Calculated properties

formula; symmetry; system; functional; E_f [eV]
bismuth indate; R32; neutral indium-site vacancy, 30-atom cell, from the pure elements; PET-OMat-S (machine-learned potential); 4.77
barium scandium silicide BaSc4Si3; P4/mmm; neutral scandium-site vacancy, 32-atom cell, from the pure elements; PET-OMAD-S (machine-learned potential); 1.98